Computed values

DFT-r2SCAN predicts that Th6Mn23-type Hf6Co23 has a G-modulus of 92.8 GPa, an elastic modulus of 238 GPa, a Poisson ratio of 0.28, a volumetric mass density of 10.8 g/cm3, a bulk modulus of 181 GPa and an elastic anisotropy (universal index) of 0.22.

DFT-HSE06 gives C15H19NO4S (P21) a theoretical band-gap energy of 5.0 eV.

DFT-r2SCAN gives Ba2ScHO3 (I4mm) a G-modulus of 43.5 GPa, an elastic modulus of 111 GPa, a Poisson ratio of 0.27, a volumetric mass density of 5.22 g/cm3, a bulk modulus of 79.7 GPa and an elastic anisotropy (universal index) of 0.53.

r²SCAN+U gives Sr2ZnFeO6 (Fm-3m) a log-log slope of magnetic moment versus volume of 0.64 and a bulk modulus of 141 GPa.

r²SCAN+rVV10 predicts that C4H10O6Zn (C2/c) has a n(Zn 3d) per atom summed over filled states of 10, an occupied Zn 3d band center relative to the valence band maximum of -3.75 eV, a n(H 1s) per atom summed over filled states of 0.5, an occupied H 1s band center relative to the valence band maximum of -4.86 eV, a n(C 2p) per atom summed over filled states of 2.5 and an occupied C 2p band center relative to the valence band maximum of -4.32 eV.

DFT-r2SCAN gives EuCdPb (P63mc) a C11 of 84.3 GPa, a C12 of 37.4 GPa, a C13 of 21.1 GPa, a C33 of 57.4 GPa and a C44 of 34.9 GPa.

DFT-r2SCAN predicts that Ag2HgRuF8 (P2/m) has a hole effective mass along the b axis of 13 mₑ, a hole effective mass along [101] of 24 mₑ and a hole effective mass at 5° from [10−1] of 34 mₑ.

DFT-r2SCAN predicts that TiMo6 (R-3m) has a plasma frequency ω_p of 6.03 eV, an rms electron group velocity at E_F of 6.85 ×10⁵ m/s, a ρ_0λ product of 9.85 ×10⁻¹⁶ Ω m², a minimum plasma energy ħω_p of 5.49 eV, a ħω_p (max) of 6.28 eV and a ρ_0λ along the best axis of 9.47 ×10⁻¹⁶ Ω m².